The (11-20) surface of PdNiIn3 (No. 164) (8.9 Å thin film) was studied in r2SCAN+rVV10, where its work function equals 4.5 eV.
Within DFT-PBEsol, the (10-10) surface of Zr6CO2 (No. 162) (4.9 Å thin film) is found to have a work function of 3.2 eV.
Within DFT-PBEsol, the (100) surface of TaPt2Ni (No. 59) (4.4 Å thin film) (remark: doubtful: the cell's symmetry or starting geometry may have kept it from a lower structure) is found to have a work function of 5.1 eV.
The (110) surface of RuPtP (F-43m) (15.7 Å film) was studied in DFT-HSE06, where its work function equals 4.9 eV.
A film, in (101) orientation, of Ta5W4Zn (around 13 Å thick, {510} surface in the parent cubic setting, substitutional Nb on the outermost Ta sites) was studied in DFT-r2SCAN, where its work function equals 3.9 eV.
A film, in (100) orientation, of LaBi3 (approximately 9 Å in thickness, {110}-oriented in the parent tetragonal frame, antimony in place of the outermost bismuth) was studied in DFT-HSE06, where its work function equals 3.6 eV.
Within r2SCAN+D3(BJ)-ATM, the (100) surface of Ra2TeF2 (No. 139) (6.6 Å thin film) is found to have a work function of 2.8 eV.
Within BEEF-vdW, the (001) surface of VNbO4 (No. 88) (7.6 Å thin film) is found to have a work function of 5.0 eV.